Simulation summary

lone Ta ad-atom on Ir(100)
functional: GGA-PBEsol
remark: the same calculation in r2SCAN+rVV10 missed its lab check on barriers
hopping barrier along the easiest diffusion direction: 1.555 eV
activation barrier for atomic exchange between the adatom and the surface layer: 1.420 eV

a single Ga adatom on Cu(111)
functional: GGA-PBEsol
remark: the same calculation in r2SCAN+rVV10 missed its lab check on barriers
hopping barrier along the easiest diffusion direction: 0.053 eV